compound	symmetry	system	theory	remark	intragranular κ_lat along the a axis (grain size 100 nm) [W/(m·K)]	lattice contribution to the thermal conductivity along b within one grain of size 100 nm [W/(m·K)]	intragranular κ_lat along the c axis (grain size 100 nm) [W/(m·K)]
triclinic ScSeS	#2	at 600 K	DFT-r2SCAN	-	1.3	1.4	1.1
RuOCl2	Immm	at 600 K	r2SCAN+rVV10	These force constants put the top of the spectrum at 860 cm⁻¹, where frozen waves give 912, so the fit is doubtful	16	26	0.71
trigonal Ba2SrSi6O12N2	#147	at 300 K	DFT-r2SCAN	-	2.8	2.8	1.4
trigonal YCuZnP2	#156	at 600 K	DFT-r2SCAN	-	2.4	2.4	1.1
MnCr2Se3S	Cm	at 600 K	DFT-r2SCAN	-	1.2	2.6	1.6
monoclinic Sr3P14	#14	at 600 K	DFT-r2SCAN	-	0.45	0.33	0.38
hexagonal YAgO2	#194	at 600 K	DFT-r2SCAN	-	4.4	4.4	7.3
BiScO4	P2/c	at 600 K	DFT-r2SCAN	-	3.8	3.4	4.2
hexagonal GdCuO2	#194	at 600 K	DFT-r2SCAN	-	4.0	4.0	4.5
orthorhombic TiGeO4	#65	at 300 K	DFT-r2SCAN	-	8.3	11	19
monoclinic Sr2TiO(PO4)2	#9	at 300 K	DFT-r2SCAN	-	2.2	1.4	2.1
rhombohedral Ba3SmInS6	#167	at 600 K	r2SCAN+rVV10	-	0.77	0.77	1.1
SrTaO2N	Cc	at 600 K	DFT-r2SCAN	-	2.7	2.2	2.9
monoclinic Ba6Te3Se2S	#12	at 600 K	r2SCAN+rVV10	-	1.5	1.5	1.5
BiFe(BO3)2	R-3	at 600 K	r2SCAN+U	-	2.5	2.5	1.9
orthorhombic SnVS3	#62	at 300 K	r2SCAN+rVV10	metallic, and in good metals electrons carry most of the heat; the lattice part leaves out scattering by electrons, so may be too high	0.57	1.8	0.39
orthorhombic LiGdO2	#62	at 300 K	DFT-r2SCAN	-	2.7	4.2	2.3
Sm3MnGaS7	P63	at 600 K	DFT-r2SCAN	-	0.73	0.73	1.1
rhombohedral Rb2K2HgSb2	#166	at 300 K	r2SCAN+rVV10	-	0.61	0.61	0.52
MoO3	P63/m	at 300 K	DFT-r2SCAN	-	0.98	0.98	6.8
monoclinic lutetium niobate	#13	at 300 K	DFT-r2SCAN	-	4.0	3.6	4.8
sphene (calcium titanium silicate)	#15	at 300 K	DFT-r2SCAN	-	3.0	2.9	3.4
hexagonal rubidium cobalt trichloride	#194	at 300 K	r2SCAN+U+rVV10	-	0.57	0.57	2.5
monoclinic RhNbO4	#13	at 300 K	DFT-r2SCAN	-	7.0	6.7	12
ZnBeTe2	Cm	at 300 K	r2SCAN+rVV10	-	6.0	8.4	6.1
monoclinic CaBi2RuO8	#10	at 300 K	DFT-r2SCAN	-	3.1	3.3	3.0
spinel zinc manganite	-	at 600 K	r2SCAN+U	-	7.1	7.1	3.4
rhombohedral SrCaSeS	#160	at 600 K	r2SCAN+rVV10	-	2.8	2.8	2.4
monoclinic CaBiO2Cl	#11	at 300 K	DFT-r2SCAN	-	1.0	4.2	1.9
rhombohedral magnesium orthotellurate	#148	at 600 K	DFT-r2SCAN	-	3.5	3.5	3.4
hexagonal Cs2Ni3S4	#194	at 600 K	r2SCAN+rVV10	-	1.9	1.9	0.36
monoclinic copper germanium sulfide	-	at 300 K	DFT-r2SCAN	-	2.7	2.6	2.8